DFT results

* MnGeO3 (manganese metagermanate) [R3c]: PET-OMat-S (machine-learned potential) shear modulus (Hill average) 90.48 GPa, Young's modulus (Hill average) 229.6 GPa, elastic constant C11 329.4 GPa, elastic constant C12 139.1 GPa, elastic constant C13 80.86 GPa, elastic constant C33 254.5 GPa
* LaMnSbO6 [P-31c]: r²SCAN net magnetic moment 0.3 μB/atom